Computed values

- AgF₇Ru in Imma, transition: Néel: PBE+U linear response, mean field mean-field Néel temperature by linear response 200 K
- KMnP in P4/nmm: r²SCAN linear response, mean field mean-field Néel temperature by linear response 1228 K